crystal, system, theory, remark, result
amorphous HfO2 with 6.7 OH/nm², "reaction MoCl5 → MoCl4* + Cl* at a full inhibitor layer of trimethoxy(propyl)silane (bound by Si(nPr)(OMe)3 + H* → SiC5H13O2* + CH4O; 2.5 per nm²), 1.19 nm² supercell, gas pressure 10 Pa", transition-state theory on HSE06-D3(BJ)//r2SCAN+rVV10, "not checked against measurements; from a constrained structure, not a true saddle; one patch of a glass that a learned potential made; with estimated vibrations", log10 of the reaction probability per surface collision at 400 °C -9.9
Cu(111) (clean surface), "reaction [C6H5N]H* + Cu(hfac)2 → [C6H5N]Cu(hfac)* + Hhfac (Cu(hfac)2 = bis(hexafluoroacetylacetonato)copper) at a full inhibitor layer of aniline (bound by aniline → C6H6N* + ½ H2; 5.4 per nm²), 1.48 nm² supercell, gas pressure 10 Pa", transition-state theory on optB88-vdW//r2SCAN+rVV10, "not checked against measurements; a lower path may exist; from a constrained structure, not a true saddle; with estimated vibrations", log10 of the reaction probability per surface collision at 250 °C -52.8
pristine (100) surface of TiN, "reaction Ru(EtCp)2 → C14H17Ru* + H* (by C-H scission, on the surface's metal atoms; Ru(EtCp)2 = bis(ethylcyclopentadienyl)ruthenium) at a full inhibitor layer of benzaldehyde (bound by benzaldehyde → benzaldehyde*; 2.2 per nm²), less one molecule per cell,, 1.78 nm² supercell, gas pressure 10 Pa", transition-state theory on r2SCAN+rVV10, not checked against measurements; a higher saddle may lie on the way; no saddle was found; the products lie above the transition state; with estimated vibrations, log10 of the reaction probability per surface collision at 250 °C 0.0
bare W(110), "reaction Hf(NMe2)4 → C8H23HfN4* + H* (by C-H scission; Hf(NMe2)4 = tetrakis(dimethylamido)hafnium) at a full inhibitor layer of FC6H4NH2 (bound by FC6H4NH2 → C6H5NF* + ½ H2; 2.7 per nm²), 1.48 nm² cell, gas at 10 Pa", transition-state theory on r2SCAN+rVV10, not checked against measurements; other bonds change too; with estimated vibrations, log10 of the reaction probability per surface collision at 250 °C 0.0
"Mo(110), with half a layer of O in threefold hollows (2×1)", "reaction MoCl5 → MoCl4* + Cl* at a full inhibitor layer of (dimethylamino)trimethylsilane (bound by SiMe3(NMe2) → SiC3H9* + C2H6N*; 1.1 per nm²), 1.82 nm² cell, gas at 10 Pa", transition-state theory on rev-vdW-DF2//r2SCAN+rVV10, "not checked against measurements; an upper limit; the inhibitors move aside, over an unknown barrier; with estimated vibrations", log10 of the reaction probability per surface collision at 400 °C 0.0
non-crystalline Si3N4 with 4.3 surface NH2 and 4.3 surface NH per square nanometer, "reaction N-H* + Ru(EtCp)(NC4H4) → N-Ru(EtCp)* + pyrrole (Ru(EtCp)(NC4H4) = (ethylcyclopentadienyl)(pyrrolyl)ruthenium), 1.16 nm² supercell, gas pressure 10 Pa", transition-state theory on r2SCAN+rVV10, this method missed its lab check on sticking probabilities; its edge-sharing tetrahedra may be unusually reactive; one patch of a glass that a learned potential made; the slab has a lower form, log10 of the reaction probability per surface collision at 250 °C -8.9
amorphous SiO2 with 4.1 OH/nm², "reaction [C4H9O3P]H* + Ru(EtCp)(dmpd) → [C4H9O3P]Ru(EtCp)* + Hdmpd (Ru(EtCp)(dmpd) = (2,4-dimethylpentadienyl)(ethylcyclopentadienyl)ruthenium) at a full inhibitor layer of butylphosphonic acid (bound by BuPO3H2 + OH* → PC4H10O3* + H2O; 3.4 per nm²), 1.45 nm² supercell, gas pressure 10 Pa", transition-state theory on r2SCAN+rVV10, not checked against measurements; a higher saddle may lie on the way; an unconfirmed saddle; one patch of a glass that a learned potential made; the slab has a lower form; with estimated vibrations, log10 of the reaction probability per surface collision at 250 °C -13.4